With RPBE, we obtain for the (100) SmNi4Sn2 surface (I4/mcm, #140) (remark: on (100), C next to Sm, H to Ni) a RPBE energy of CH4 fragments coadsorbed on neighboring sites of -0.07 eV.
With RPBE, we obtain for the (10-10) surface of hexagonal ReB2 (P63/mmc) (remark: on (10−10), nearest to B) a RPBE energy of CH4 fragments coadsorbed on neighboring sites of -0.41 eV.